compound & case & theory & remark & initial-state In 1s binding energy relative to the average for indium in the defect-free film [eV] & defect-induced initial-state shift in the In 1s binding energy of the same atom [eV] \\
\hline
InGaZnO₄ in the amorphous phase & In atom (bonded to 5 O; to 6 O without the defect; 2.61 Å from the defect) at an O vacancy holding one H (charge +1; as H on metal; the missing O was bonded to 3 In and 1 Ga; nearest metals Ga at 1.9 Å, In at 2.2 Å, In at 2.4 Å, In at 2.6 Å and Ga at 3.6 Å) & r²SCAN & not checked against measurements; a learned potential made the glass; without the cell's charged background, about 0.2 eV higher per unit of positive charge; with the core hole its sign may differ & 0.42 & 0.06 \\